DFT results

Calculations on PtSr (Cmcm, no. 63) with DFT-PBE yield a mass density of 8.68 g/cm^3, an energy relative to competing phases of 33 meV/atom, a cohesive energy Ec of 4.36 eV atom⁻¹ and a total density of states (TDOS) at EF of 0.19 per eV per atom.

With DFT-r2SCAN, we obtain for NiBaP (P6_3/mmc, no. 194) a mass density of 5.71 g/cm^3, an energy relative to competing phases of 160 meV/atom, a cohesive energy Ec of 4.21 eV atom⁻¹ and a total density of states (TDOS) at EF of 0.74 per eV per atom.

Calculations on NbRuK2O6 (R-3, no. 148) with DFT-r2SCAN yield a mass density of 4.11 g/cm^3, an energy relative to competing phases of 26 meV/atom and a cohesive energy Ec of 5.22 eV atom⁻¹.

Calculations on Ir2FeHf (Fm-3m, no. 225) with DFT-r2SCAN yield a mass density of 16.55 g/cm^3, an energy relative to competing phases of 168 meV/atom, a cohesive energy Ec of 6.85 eV atom⁻¹ and a total density of states (TDOS) at EF of 0.90 per eV per atom.

When TlCsF4 (Pca21) is measured, the density is 5.86 g/cm³ (X-ray). Calculations on TlCsF4 (P4/mmm, no. 123) with r2SCAN+rVV10 yield a mass density of 5.40 g/cm^3, an energy relative to competing phases of 61 meV/atom and a cohesive energy Ec of 3.50 eV atom⁻¹.

Calculations on NbTeCl (Pnma, no. 62) with HSEsol yield a mass density of 5.70 g/cm^3 and an energy relative to competing phases of 31 meV/atom.

With DFT-PBE, we obtain for BiLaBa2O6 (P2_1/c, no. 14) a mass density of 6.85 g/cm^3, an energy relative to competing phases of -64 meV/atom and a cohesive energy Ec of 5.29 eV atom⁻¹.

With DFT-r2SCAN, we obtain for TlPd2Li3 (P-62m, no. 189) a mass density of 7.74 g/cm^3, an energy relative to competing phases of 61 meV/atom and a total density of states (TDOS) at EF of 0.34 per eV per atom.

In the lab, Sr(N3)2 (Fddd) shows a density of 2.73 g/cm³. Calculations on strontium diazide (Sr(N3)2) (I4_1/amd, no. 141) with DFT-r2SCAN yield a mass density of 2.60 g/cm^3 and a cohesive energy Ec of 4.48 eV atom⁻¹.

Calculations on TlCd2GaTe4 (I-42m) with DFT-r2SCAN yield a mass density of 5.99 g/cm^3, an energy relative to competing phases of 98 meV/atom and a cohesive energy Ec of 2.43 eV atom⁻¹.

Calculations on Ir2CoGe (I4/mmm) with DFT-r2SCAN yield a mass density of 15.98 g/cm^3, an energy relative to competing phases of 114 meV/atom, a cohesive energy Ec of 5.77 eV atom⁻¹ and a total density of states (TDOS) at EF of 0.42 per eV per atom.

With DFT-r2SCAN, we obtain for ZnLi4S3 (P3m1, no. 156) a mass density of 2.34 g/cm^3, an energy relative to competing phases of 100 meV/atom and a cohesive energy Ec of 3.35 eV atom⁻¹.

Calculations on Au3TeBr (R3m, no. 160) with r2SCAN+D4 yield a mass density of 9.52 g/cm^3 and an energy relative to competing phases of 221 meV/atom.

Calculations on dibromogermane (GeH2Br2) (P1, no. 1) with r2SCAN+D4 yield a mass density of 3.17 g/cm^3 and an energy relative to competing phases of 39 meV/atom.

With DFT-PBE, we obtain for LaRaLiTe3 (Cmcm, no. 63) a mass density of 5.75 g/cm^3 and a cohesive energy Ec of 3.92 eV atom⁻¹.

Calculations on ScMnC2 (P63/mmc) (no spin) with DFT-r2SCAN yield a mass density of 5.13 g/cm^3, a cohesive energy Ec of 5.87 eV atom⁻¹ and a total density of states (TDOS) at EF of 0.70 per eV per atom.

Calculations on Ti3C2 (C2/m, no. 12) with DFT-r2SCAN yield a mass density of 4.59 g/cm^3, a cohesive energy Ec of 6.76 eV atom⁻¹ and a total density of states (TDOS) at EF of 0.423 per eV per atom.

Calculations on LaNi3B2 (P6/mmm) (no spin) with DFT-r2SCAN yield a mass density of 7.94 g/cm^3, a cohesive energy Ec of 5.36 eV atom⁻¹ and a total density of states (TDOS) at EF of 0.794 per eV per atom.

With DFT-r2SCAN, we obtain for CuMgGe (Pnma, no. 62) a mass density of 5.55 g/cm^3, an energy relative to competing phases of 33 meV/atom, a cohesive energy Ec of 3.33 eV atom⁻¹ and a total density of states (TDOS) at EF of 0.31 per eV per atom.

With DFT-r2SCAN, we obtain for In3S4 (Fd-3m) (no spin) a mass density of 4.66 g/cm^3, a cohesive energy Ec of 3.39 eV atom⁻¹ and a total density of states (TDOS) at EF of 0.319 per eV per atom.

With r2SCAN+rVV10, we obtain for Tl2SbAsO6 (P-31c) a mass density of 7.11 g/cm^3, an energy relative to competing phases of 14 meV/atom and a cohesive energy Ec of 4.11 eV atom⁻¹.

With r2SCAN+U, we obtain for Ba6Cr5Ge5O24 (I41/a) a mass density of 5.62 g/cm^3 and an energy relative to competing phases of 122 meV/atom.

With r2SCAN+rVV10, we obtain for Bi3Sm (Pm-3m, no. 221) a mass density of 10.75 g/cm^3, an energy relative to competing phases of 127 meV/atom and a total density of states (TDOS) at EF of 0.60 per eV per atom.

With DFT-r2SCAN, we obtain for AlAuCu2 (P4/nmm, no. 129) a mass density of 10.73 g/cm^3, an energy relative to competing phases of 18 meV/atom, a cohesive energy Ec of 3.92 eV atom⁻¹ and a total density of states (TDOS) at EF of 0.25 per eV per atom.